First-principles data

[rev-vdW-DF2] adsorbed CF2 on clean TiC(100), molecular adsorption, coverage 0.82 nm⁻²: shortest bond length between an C atom of the adsorbate and an Ti atom of the surface = 2.16 Å